Simulation summary

slab model of the tetragonal HfO2 (112) surface (P42/nmc, free-standing, 8 cation layers), Miller indices referred to a 3.6 × 3.6 × 5.2 Å cell, 3 H2O adsorbed per 36 Å² surface cell on each side by LDA on r2SCAN+rVV10 geometries (remark: the same calculation in r2SCAN+rVV10 missed its lab check; the bare film is only metastable; it may have no barrier to the lower form; only metastable) => [E(slab + n H2O) − E(bare slab) − n E(H2O)]/n -1.753 eV
Pca2_1 Hf0.5Zr0.5O2 (101) slab in vacuum (8 cation layers), c is the polar axis, cation planes alternate between Hf and Zr, added ion pairs (H⁺ on the negative surface, OH⁻ on the positive), 1 per 1×2 cell of 74 Å² by r2SCAN on r2SCAN+rVV10 geometries (remark: not checked against measurements; includes the effect of the field from its faces' net charge; the bare film is only metastable) => H2O uptake energy of the bare film, normalised to the number of charge pairs placed on its faces (negative if favourable) -3.628 eV